DFT results

DFT (PBE) predicts that hexagonal Ni2In (P63/mmc) (at 2 GPa) (remark: doubtful) has a DOS near EF (about ±0.2 eV) of 0.646 states/eV per atom.